Q: What does PBE0-D3(BJ) on r2SCAN+rVV10 geometries give for the reaction Si-N + NH3 → Si-NH2 + H-N of one molecule with one Si-N bond in amorphous hydrogenated silicon carbonitride (a-SiCN:H) containing 39 at.% hydrogen (Si36N22C28H54 model) (mean over 3 typical bonds) (remark: the same calculation in r2SCAN+rVV10 missed its lab check on reaction energies; the glass is a bond-switching model; at some sites the attacked bond doesn't fully break)?
A: The reaction energy (from the free gas and the empty glass, negative if favourable) is 1.12 eV.

Q: What does a collision-limit estimate on ωB97M-V//PBE0-D3(BJ) give for the gas-phase reaction La(hfac)3 → La(hfac)2 + hfac (hfac: hexafluoroacetylacetonato) (remark: not checked against measurements)?
A: The log10 of an upper bound on the high-pressure rate constant in s⁻¹ (200 °C) is -30.0, the log10 of an upper bound on the high-pressure rate constant in s⁻¹ (300 °C) is -21.0 and the log10 of an upper bound on the high-pressure rate constant in s⁻¹ (400 °C) is -14.7.

Task: estimate the HSE06 (partly with r2SCAN force constants) + T-matrix and Boltzmann transport result for a Ca dopant on a Ga site (Ca_Ga) in ZnInGaO4 in #160 (ordered model, charge -1, no free-carrier scattering, 1e20 defects/cm³, 300 K, relaxation-time approximation) (remark: the same calculation in r2SCAN missed its lab check on dopants that give free carriers; the defect's scattering is probably a little low; the real, disordered material conducts heat much less well).
Answer: phonon frequency (below which 50% of the heat is carried) 1.7 THz and phonon mean free path (below which 50% of the heat is carried) 210 nm

Q: What does r2SCAN+rVV10 give for the reaction Ru(tmm)(CO)3 → C7H5O3Ru* + H* (by C-H scission; Ru(tmm)(CO)3 = tricarbonyl(trimethylenemethane)ruthenium) at a full inhibitor layer of butanal (bound by butanal → C4H7O* + ½ H2; 5.9 per nm²) on bare Mo(110) surface (1.54 nm² cell) (remark: an unconfirmed saddle; the inhibitors move aside, over an unknown barrier)?
A: The reacting C-H distance at the transition state is 1.51 Å, the reacting H-Mo distance at the transition state is 1.86 Å and the reacting C-Mo distance at the transition state is 2.14 Å.

Task: estimate the G0W0 from r2SCAN + r2SCAN relaxation energies result for W on In's site in InAl7N8 in Cm (an ordered alloy) (remark: spin-orbit coupling matters here, and is left out; less sure for a partly filled d or f shell; an unsure finite-size correction; the host's gap may be too narrow; not converged with the cell's size; not checked against measurements).
Answer: transition level above valence band (+3/+2) 1.87 eV

Task: estimate the r2SCAN meta-GGA result for polar o-ZrO2 with 12.5% of the cations replaced by Sc and 3.12% of the O sites left vacant as compensation (stress-free, one quasi-random Zr28Sc4O62 cell, single domain, axis 1 the long one and 3 along the polarization as counted from fluorite) (remark: not checked against measurements; the polar phase is strongly distorted).
Answer: piezoelectric constant e31 0.11 C/m², piezoelectric constant e32 -1.56 C/m², piezoelectric constant e15 -0.01 C/m² and piezoelectric constant e24 0.78 C/m²

Task: estimate the r2SCAN+rVV10 result for polar o-HfO2 with 12.5% of the cations replaced by Gd and 3.12% of the O sites left vacant as compensation (stress-free, one quasi-random Hf28Gd4O62 cell, single domain, axis 1 the long one and 3 along the polarization as counted from fluorite) (remark: not checked against measurements).
Answer: piezoelectric constant d33 -1.4 pm/V, piezoelectric constant d31 2.1 pm/V, piezoelectric constant d32 -3.2 pm/V, piezoelectric constant d15 4.5 pm/V, piezoelectric constant d24 8.2 pm/V and piezoelectric constant d33,f of a clamped film (along c) -1.89 pm/V

Q: What does ωB97M-V//ωB97X-D3(BJ) give for the gas-phase dissociative ionization e⁻ + n-C3F7I → CF2ICF2⁺ + CF3 + 2 e⁻ (parent molecule: heptafluoro-1-iodopropane)?
A: The thermochemical threshold energy at 0 K is 12.37 eV.

Task: estimate the HSE06 on r2SCAN+rVV10 geometries result for an untwisted (0°) InSe bilayer with AbbA BccB interlayer registry (under a vertical pressure of 8 GPa, sites lettered from the bottom, anions in capitals) (remark: not checked against measurements).
Answer: calculated band gap 1.53 eV

Task: estimate the r2SCAN+rVV10 result for a Br atom (bonded to Sb; one of 3 alike) of gaseous antimony tribromide (SbBr3) (isolated molecule).
Answer: bond length Br-Sb 2.50 Å

Q: What does r2SCAN+rVV10 give for tetragonal (P42/nmc) HfO2 with Mo on 12.5% of the cation sites and compensating vacancies on 6.25% of the cation sites (stress-free, one quasi-random Hf26Mo4O64 cell) (remark: the tetragonal cell is distorted, and is tetragonal only on average)?
A: The mean Born effective charge of Mo is 6.41 e, the mean Born effective charge of Hf is 5.34 e and the mean Born effective charge of O is -2.57 e.

Q: What does r2SCAN+rVV10 give for a pseudomorphic Zn film on Au(110) (remark: this method missed its lab check on wetting; two layers have merged into one denser, buckled layer)?
A: The energy per atom to add monolayer 3 from the unstrained bulk metal is -0.21 eV and the energy to add 2 monolayers together from the unstrained bulk metal, per cell with one atom in each is -0.39 eV.

Q: What does scalar-relativistic Hartree-Fock give for an isolated Ar⁰–Tc⁰ atom pair (lowest electronic state found, head-on collision, by centre-of-mass energy) (remark: not checked against measurements)?
A: The distance of closest approach (at 1 eV) is 2.585 Å, the distance of closest approach (at 3 eV) is 2.103 Å, the distance of closest approach (at 10 eV) is 1.712 Å, the distance of closest approach (at 30 eV) is 1.381 Å, the distance of closest approach (at 100 eV) is 1.053 Å and the distance of closest approach (at 300 eV) is 0.809 Å.

Task: estimate the r2SCAN+rVV10 result for the reaction SnCl4(g) + H* → SnCl3* + HCl(g) (exchange with a surface group; the two bonds swap partners) at a surface Si atom on H/Si(001)-(2×1) (2.36 nm² cell) (remark: not checked against measurements).
Answer: adsorption energy before reaction (negative if bound) -0.38 eV

Q: What does RPBE//r2SCAN+rVV10 give for the reaction H* + H* → H2(g) (recombinative desorption) at the two atoms of one dimer (Si-H and Si-H) on H-covered Ge(001)-2×1, with its top layer of Si (2.56 nm² cell) (remark: r2SCAN+rVV10 missed its lab check on barriers)?
A: The activation barrier is 2.44 eV and the reverse barrier (from the adsorbed products) is 0.69 eV.

Task: estimate the harmonic transition-state theory on rev-vdW-DF2 result for the reaction Mo(N(CH3)2)(NH2)* + H* → Mo(NH2)* + HN(CH3)2* on Mo/N-terminated β-Mo2N(001) (remark: this method missed its lab check on barriers; the saddle is only one stage's, and another may be higher; DFT didn't follow the whole path).
Answer: log10 of the forward rate constant in s⁻¹ (200 °C, per site at unit coverages) -5.4, log10 of the forward rate constant in s⁻¹ (300 °C, per site at unit coverages) -2.1, log10 of the forward rate constant in s⁻¹ (400 °C, per site at unit coverages) 0.2 and log10 of the backward rate constant in s⁻¹ (300 °C, per site at unit coverages) 8.5

Q: What does CCSD(T)//ωB97X-D3(BJ) give for electron-impact cracking of NClBr gas to NBr⁺ + Cl + 2e⁻ (remark: not checked against measurements)?
A: The thermochemical threshold energy at 0 K is 12.34 eV.

Task: estimate the RPBE//PBE0-D3(BJ) result for the gas-phase reaction Rh(acac)3 → Rh(acac)2(CH3) + CH3C(O)CHCO (acac: acetylacetonate) (remark: not checked against measurements).
Answer: reaction enthalpy at 298 K 127.3 kJ/mol

Q: What does r2SCAN meta-GGA give for a self-supporting film (orientation (111), thickness 0.67 nm) of Ta in #229 (7 atomic layers, 300 K, current along [10-1]) (remark: not checked against measurements; magnetic here, unlike the bulk, perhaps spuriously; functionals differ widely on its moments)?
A: The ballistic conductance per width (Fermi level shifted by -0.2 eV) is 5.74 G₀/nm, the ballistic conductance per width (Fermi level shifted by -0.1 eV) is 4.78 G₀/nm, the ballistic conductance per width (Fermi level shifted by +0.1 eV) is 4.47 G₀/nm and the ballistic conductance per width (Fermi level shifted by +0.2 eV) is 6.21 G₀/nm.

Task: estimate the r2SCAN meta-GGA result for a Ru dopant on a Hf site (Ru_Hf) in m-HfO2 (in its lowest form at each charge) (remark: the supercell may bias an open shell's anisotropy; not checked against measurements).
Answer: slope of the formation energy with tensile biaxial strain in the (001) plane (charge +1, Fermi level at the valence band top) 135 meV/% and slope of the formation energy with tensile strain under uniaxial stress along [100] (charge +1, Fermi level at the valence band top) 46 meV/%

Q: What does r2SCAN+rVV10 give for SiMe2(NMe2)2 adsorbed on Co(0001), with a full layer of H in fcc hollows (coverage 1.19 per nm², intact) (remark: at best metastable, as a reacted form is lower in r2SCAN+rVV10)?
A: The deformation energy of the surface is 0.00 eV, the deformation energy of the adsorbate is 0.07 eV, the interaction energy of the deformed adsorbate and surface is -0.70 eV and the nonlocal dispersion term of the adsorption energy is -0.56 eV.

Task: estimate the r2SCAN ΔSCF on r2SCAN+rVV10 geometries result for a surface O atom (bonded to 4 In; 1.9 Å below the surface's top heavy atom; one of 9 alike) of hydroxylated (111) surface of bixbyite-type In2O3 with a bridging OH coverage of 3.4 nm⁻².
Answer: core-level O 1s binding energy (from the vacuum level, calibrated to one measured line) 534.00 eV, core-level O 1s binding-energy shift (relative to the substrate's own line) 0.13 eV, initial-state part of the O 1s shift (relative to the substrate's own line) 0.20 eV and final-state (screening) part of the O 1s shift (relative to the substrate's own line) -0.07 eV

Task: estimate the optB88-vdW//r2SCAN+rVV10 result for the reaction [C2H3O2]* + Ru(dmbd)(CO)3 → [C2H3O2]Ru(dmbd)(CO)2* + CO (Ru(dmbd)(CO)3 = tricarbonyl(2,3-dimethylbutadiene)ruthenium) at a full inhibitor layer of acetic acid (bound by AcOH + OH* → C2H3O2* + H2O; 0.7 per nm²) on methylated amorphous SiO2 with 2.8 Si-CH3/nm² and 1.4 OH/nm² (model of SiOCH) (1.45 nm² cell) (remark: not checked against measurements; from a constrained structure, not a true saddle; one patch of a glass that a learned potential made; the slab may have a lower form).
Answer: transition-state energy (relative to the separated reactants) 1.02 eV and activation barrier (from the adsorbed state) 1.86 eV

Q: What does RPBE give for Sc substituting for Al at the Σ5 (310)[001] symmetric tilt grain boundary in L12 Al3Sc (one antisite atom per 1.06 nm²) (remark: not checked against measurements)?
A: The Rice-Wang change in the work of separation per antisite atom (negative if embrittling) (antisite atom at its most stable site on either fracture surface) is 0.25 eV.